Calculations on p-type carriers in BrH2O6RbSe2Zn [#13] with HSE06 + SOC yield a highest power factor normalised by the relaxation time at 900 K of 13 ×10¹⁰ W/(m K² s).